Simulation summary

r2SCAN+rVV10 gives the band of the antisymmetric Ga-O stretch of OH bonded to Ga (one mode per cell) at the reacting site before the step Ga-O-H* + HfCl4 → Ga-O-HfCl3* + HCl (earlier: GaMe3 binds at O-H and loses Me as CH4, then H2O replaces the grafted group's Me with OH, releasing CH4 (twice)) on SiO2(101) (α-cristobalite, 4.9 single silanols/nm²) (cell area 1.6 nm²) an average bond length for the stretching mode of 1.806 Å and an axial component of the bond's Cartesian interatomic force constant of 18.2 eV/Å².